Computed values

r²SCAN+rVV10 predicts that a Ti substitutional on Zn in chalcopyrite ZnGeAs2 (I-42d) (1 in 8) has a theoretical gap between the highest occupied and lowest unoccupied levels of 0.103 eV.
DFT (PBEsol) gives a Pt3CaSi(100) slab (I4mm) (4.0 Å film) a surface formation energy of 1.47 J m-2.